Calculated properties

[GGA-PBE] HfZr2SiO8 (Cmmm, orthorhombic), neutral hafnium vacancy defect (Vac_Hf), supercell size: 48 atoms: mean outward shift of the defect site's first shell of neighbours = 0.173 Å, largest shift of a host atom = 0.314 Å
[GGA-PBEsol] Cd3Na2Se2S2 (Cmm2, orthorhombic): density = 4.289 g/cm³, mean distance to the nearest neighbour = 2.620 Å, lattice constant a = 8.594 Å, lattice constant b = 8.848 Å, lattice constant c = 6.163 Å, mean distance from S to its 5 nearest neighbours = 2.613 Å
[PET-OMAD-S+D3(BJ) (machine-learned potential)] ordered In0.2Ga0.8Sb (R3m, rhombohedral): volume = 29 Å³ per atom
[SevenNet-0+D3(BJ) (machine-learned potential)] BiSb3S3Te3 (Cm, monoclinic), 2D sheet, layer number N = 1: cleavage energy = 0.4 J/m²
[GGA-PBE] Cu, film with its surfaces parallel to the (111) planes, t ≈ 10 Å, outermost Cu atoms replaced with Ni (remark: doubtful): spin polarisation near the Fermi level = -52.37 %, largest spin moment on one atom = 0.409 μB
[r²SCAN] ε-SnAg3(100) surface (Pmmn, orthorhombic), 4.8-Å-thick slab: density of states within about 0.2 eV of the Fermi level = 0.477 states/eV per atom
[r²SCAN+rVV10] beta-tin Si (I41/amd, tetragonal), substitutional indium (In_Si), 6.25% In doping (remark: doubtful: it relaxed to a cell whose proportions differ from the given one's by over 8%): density of states within about 0.4 eV of the Fermi level = 0.253 states/eV per atom
[GGA-PBE] CuAl2(0001) surface (P-3m1, trigonal), 18.7-Å-thick slab: density of states within about 0.2 eV of the Fermi level = 0.392 states/eV per atom